Calculated properties

Q: What does DD-PBE0 on HSE06 geometries give for Ge incorporated on the N sublattice (Ge_N) in beta-Si3N4 (q = 0, S = 1/2, 3-fold coordinated N site with a mean Si–N distance of 1.73 Å, approximate C_3h symmetry) (remark: this charge is never the stable one)?
A: The total net spin on germanium atoms is 0.54 electrons, the total net spin on nitrogen atoms is 0.34 electrons and the total net spin on silicon atoms is 0.12 electrons.

Q: What does r2SCAN on HSE06 geometries give for P on Ge's site next to a vacancy of Si in zinc-blende SiGe (F-43m) (an ordered alloy, charge -1, spin 1, about C3v symmetry) (remark: the ground state is unsure)?
A: The total net spin on germanium atoms is 1.29 electrons, the total net spin on phosphorus atoms is 0.01 electrons and the total net spin on silicon atoms is 0.70 electrons.

Task: estimate the HSE06 hybrid DFT result for N at a substitutional site (N_Ge) in Ge-I (q = 0, S = 1/2, nearly C_3v, lattice parameters fixed at experimental values) (remark: probably depends on the cell's size; sensitive to the k-mesh).
Answer: total net spin on germanium atoms 0.93 electrons and total net spin on nitrogen atoms 0.07 electrons

Q: What does r2SCAN on HSE06 geometries give for N incorporated on the O sublattice (N_O) in alpha-quartz GeO2 (P3_121, no. 152) (net charge +1, spin quantum number 1, approx. C1 local symmetry) (remark: a lower, rearranged state exists)?
A: The total net spin on germanium atoms is -0.02 electrons, the total net spin on nitrogen atoms is 1.80 electrons and the total net spin on oxygen atoms is 0.22 electrons.

Q: What does PBEsol on HSE06 geometries give for Ge incorporated on the Zr sublattice (Ge_Zr) in baddeleyite (ZrO2) (defect charge +1, electron spin 1/2, point symmetry ~C1)?
A: The total net spin on germanium atoms is 0.00 electrons, the total net spin on oxygen atoms is 1.03 electrons and the total net spin on zirconium atoms is -0.03 electrons.

Q: What does HSE06 hybrid DFT give for Ge on Hf's site in HfSiO4 (I41/amd) (charge -1, spin 1/2, about C2v symmetry) (remark: this charge is never the stable one)?
A: The total net spin on germanium atoms is 0.46 electrons, the total net spin on hafnium atoms is 0.00 electrons, the total net spin on oxygen atoms is 0.51 electrons and the total net spin on silicon atoms is 0.03 electrons.

Q: What does HSE06 hybrid DFT give for a Ge–N defect pair (Ge_Si–N_i) in diamond cubic Si (q = 0, S = 1/2, approximate Cs symmetry)?
A: The total net spin on germanium atoms is 0.00 electrons, the total net spin on nitrogen atoms is 0.02 electrons and the total net spin on silicon atoms is 0.98 electrons.

Q: What does DD-PBE0 on HSE06 geometries give for Ge incorporated on the Si sublattice (Ge_Si) in sinoite (Si2N2O) (defect charge -1, electron spin 1/2, point symmetry ~C1) (remark: this charge is never the stable one)?
A: The total net spin on germanium atoms is 0.44 electrons, the total net spin on nitrogen atoms is 0.30 electrons, the total net spin on oxygen atoms is 0.22 electrons and the total net spin on silicon atoms is 0.05 electrons.

Q: What does r2SCAN on HSE06 geometries give for a Ge–vacancy defect pair (Ge_Si–V_O) in α-quartz SiO2 (defect charge -1, electron spin 1/2, point symmetry ~C1) (remark: a lower, rearranged state exists)?
A: The total net spin on germanium atoms is 0.33 electrons, the total net spin on oxygen atoms is 0.30 electrons and the total net spin on silicon atoms is 0.37 electrons.

Task: estimate the r2SCAN on HSE06 geometries result for Ge incorporated on the Hf sublattice (Ge_Hf) in HfZrO4 (Pc, no. 7) (ferroelectric orthorhombic phase with alternating (001) planes of Hf and Zr, q = +1, S = 1/2, near-C1 symmetry).
Answer: total net spin on germanium atoms -0.01 electrons, total net spin on hafnium atoms -0.01 electrons, total net spin on oxygen atoms 1.03 electrons and total net spin on zirconium atoms -0.01 electrons